Calculated properties

formula  case  method  remark  result
reaction Ir(acac)3* → Ir(acac)2* + acac* on Al/Ir-terminated IrAl(110)  acac: acetylacetonate  rev-vdW-DF2  DFT didn't follow the whole path  Ir-O bond length in the transition state (breaking bond) 2.06 Å; transition-state imaginary-mode wavenumber with immobile slab atoms, sign dropped 89 cm⁻¹; net QTAIM charge on the adsorbate in the transition state -0.74 e; ZPVE correction to the forward barrier height -0.04 eV
clean amorphous InGaZnO4 surface  Ti atom (bonded to 4 Cl, and to 2 O of the surface) of intact adsorbed TiCl4, adsorption density 0.86 nm⁻²  PBEsol ΔSCF on r²SCAN+rVV10 geometries  not checked against measurements; one small patch, and a learned potential made the glass; less sure, as electrons probably drifted into a level that the hole pulls down; less sure for a transition metal in a compound  Ti 2p3/2 CLS relative to Ti coordinated to 4 Cl in an isolated TiCl4 molecule -1.00 eV
polar orthorhombic (Pca21) Hf0.5Zr0.5O2 with Sc on 6.25% of the cation sites and compensating vacancies on 1.56% of the O sites  (001) film at -1% biaxial strain, one quasi-random Hf15Zr15Sc2O63 cell, uniform polarization reversal with the polar and spacer layers swapping roles  LDA  not checked against measurements  transition-state energy for polarization switching, relative to the initial polar state 49.4 meV per formula unit; end-point energy difference of the switching path (final minus initial) at fixed dopant arrangement 17.1 meV per formula unit; spontaneous polarisation along c, taken as half the switched charge 54.8 μC cm⁻²
reaction tmm* → CH2C(CH)CH2* + H* on Ru(10-15)  tmm: trimethylenemethane  rev-vdW-DF2  this method missed its lab check  activation barrier relative to the adsorbed reactant 0.62 eV
Mo(110), with half a layer of O in threefold hollows (2×1)  surface Mo atom (bonded to 10 Mo, and to Cl and Hf of the adsorbate; 1.1 Å below the adsorbate-free surface's top heavy atom) beside the adsorbed product of the step HfCl4 → HfCl3* + Cl*, coverage 0.89 per nm²  PBEsol ΔSCF on r²SCAN+rVV10 geometries  its lab check passed, but had no case like this; the product may have lower forms  Mo 3d5/2 BE (vs. EF, one-point calibration to experiment) 227.73 eV; Mo 3d5/2 core-level shift with respect to the substrate line -0.16 eV
amorphous In-Ga-Zn oxide (In:Ga:Zn = 2:1:3)  interstitial H (charge 0; as H on metal; nearest metals Zn at 1.7 Å, Zn at 1.8 Å, Zn at 2.1 Å, Zn at 3.5 Å and Ga at 3.5 Å)  r²SCAN  not checked against measurements; a learned potential made the glass; the structure isn't a minimum in HSE06; this form is never the stable one in HSE06  overall ESR hyperfine broadening from In, Ga and H nuclei (standard deviation σ) 8.4 mT; standard deviation of the full EPR spectrum due to In, Ga and H hyperfine splittings excluding the largest-contributing nucleus 4.0 mT; unpaired-spin participation ratio relative to the cell size (about 160 atoms) 0.092
solid Ta(C9H20N3)(NMe2)4 (C9H20N3 has SMILES CCN=C([N-]C(C)(C)C)N(C)C)  molecular crystal, SG P21/c, 4 f.u./primitive cell  r²SCAN+rVV10//rev-vdW-DF2  the same calculation in rev-vdW-DF2 missed its lab check on differences between like compounds  sublimation energy excluding zero-point and thermal contributions 132.5 kJ mol⁻¹; molar enthalpy of sublimation at T = 298 K 129.7 kJ mol⁻¹
wurtzite-type GaN with zinc substituted on 16.7% and tantalum on 8.33% of the cation sites  zero stress, one Ga36Zn8Ta4N48 special quasirandom structure (SQS)  r²SCAN+rVV10  -  mass density 6.582 g/cm3; effective polar phonon frequency normal to the c axis 524 cm⁻¹; effective polar phonon frequency (∥ c) 502 cm⁻¹
isolated slab with 8 metal-atom layers built from bulk ferroelectric Pca21 Hf0.5Zr0.5O2 in the (101) orientation  polar axis c, Hf and Zr in alternate planes, at -1.5% biaxial strain, bare, faces named by its polarization as cut  one-shot HSE06 on r²SCAN+rVV10 orbitals and geometries  not checked against measurements  relative energy of the identically strained bulk counterpart (unstrained monoclinic P21/c bulk taken as zero) 84.8 meV per cation
aqueous [Fe(C4H5NO2)(OH)(H2O)4]²⁺  octahedral, sextet, ligand bound by 1 carbonyl O, protonated at amide N; ligand, in any protonation state: succinimidate  B3LYP-D4/C-PCM with no outer waters  -  harmonic wavenumber of the highest-frequency mode 3816 cm⁻¹
bare W(110)  surface W atom (bonded to 10 W, and to Si of the adsorbate; level with the adsorbate-free surface's top heavy atom) beside reacted SiMe2(NMe2)2 (split into C5H15N2Si (on W) and CH3 (on W)), coverage 0.88 per nm²  r²SCAN on r²SCAN+rVV10 geometries  other products may be lower  ground-state QTAIM charge of W 0.01 e; net Bader charge of the core-ionized tungsten atom, core-hole charge included -0.64 e
W-site Cu at the symmetric tilt grain boundary with (114) boundary plane and [1-10] tilt axis in C11b WSi2  1 solute atom per 0.82 nm²  RPBE  not checked against measurements  Rice-Wang change in work of separation per solute atom, solute at its most stable site on either fracture surface (negative if embrittling) -1.16 eV